Computed values

crystal	symmetry	case	theory	remark	result
O$_{4}$SiTi	P2	-1.2% uniaxial strain along [010]	r²SCAN	-	energy relative to the unstrained cell 0.399 meV/atom; uniaxial stress, positive in tension -0.725 GPa
NiPtS$_{2}$	Pmmm	+1.5% biaxial strain in the (001) plane	PBEsol	-	energy relative to the unstrained cell 3.405 meV/atom; mean in-plane stress, positive in tension 2.296 GPa
Cu$_{3}$Fe	P4/mmm	-1.2% biaxial strain in the (001) plane	EAM (force field)	doubtful	energy relative to the unstrained cell 1.036 meV/atom; mean in-plane stress, positive in tension -1.236 GPa
BaO$_{6}$SnSrTi	F$\bar{4}$3m	-3% biaxial strain in the (001) plane	PET-MAD-S 1.6 (machine-learned potential)	-	energy relative to the unstrained cell 28.00 meV/atom; mean in-plane stress, positive in tension -12.18 GPa
Mg3PAs	Pmm2	+1.5% biaxial strain in the (010) plane	SevenNet-l3i5 (machine-learned potential)	-	energy relative to the unstrained cell 3.553 meV/atom; mean in-plane stress, positive in tension 1.607 GPa
ordered AlAs$_{0.75}$Sb$_{0.25}$	R3m	+1.2% biaxial strain in the (10-10) plane	GFN1-xTB (tight binding)	-	energy relative to the unstrained cell 2.038 meV/atom; mean in-plane stress, positive in tension 1.174 GPa
SbSmTe	P4/nmm	+3% biaxial strain in the (110) plane	MACE-MPA-0 (machine-learned potential)	-	energy relative to the unstrained cell 20.83 meV/atom; mean in-plane stress, positive in tension 3.541 GPa
In6AlGaS8	Amm2	+2.4% biaxial strain in the (010) plane	PBE	-	energy relative to the unstrained cell 4.523 meV/atom; mean in-plane stress, positive in tension 1.117 GPa
ordered Sn$_{0.5}$Si$_{0.5}$O$_{2}$	Cmmm	-1.5% biaxial strain in the (001) plane, other dimensions held	LDA	-	energy relative to the unstrained cell 7.738 meV/atom; mean in-plane stress, positive in tension -8.952 GPa
SiO2	I4/mmm	-3% uniaxial strain along [100], other dimensions held	r²SCAN	-	energy relative to the unstrained cell 3.829 meV/atom; uniaxial stress, positive in tension -1.458 GPa
BaCdFP	P4/nmm	+4.5% biaxial strain in the (001) plane, other dimensions held	MACE-MPA-0 (machine-learned potential)	-	energy relative to the unstrained cell 27.54 meV/atom; mean in-plane stress, positive in tension 3.831 GPa
ordered WS$_{0.5}$Se$_{1.5}$	Pmn2$_{1}$	-2.25% biaxial strain in the (001) plane	GFN1-xTB (tight binding)	-	energy relative to the unstrained cell 12.71 meV/atom; mean in-plane stress, positive in tension -5.139 GPa
ordered Cd$_{0.25}$Zn$_{0.75}$Se$_{0.5}$Te$_{0.5}$	Pm	-1.2% biaxial strain in the (001) plane	Stillinger-Weber (force field)	-	energy relative to the unstrained cell 2.779 meV/atom; mean in-plane stress, positive in tension -1.425 GPa
Sc2O3	C2/m	-3.6% uniaxial strain along [001]	PBEsol	-	energy relative to the unstrained cell 9.820 meV/atom; uniaxial stress, positive in tension -6.446 GPa
HfO$_{5}$Ti$_{2}$	Cm	+2.4% biaxial strain in the (001) plane	PBE	doubtful: it includes the strain energy of another functional's geometry	energy relative to the unstrained cell 0.869 meV/atom
As$_{4}$In$_{6}$NP	Pmm2	+1.2% biaxial strain in the (001) plane	GFN1-xTB (tight binding)	-	energy relative to the unstrained cell 1.264 meV/atom; mean in-plane stress, positive in tension 0.667 GPa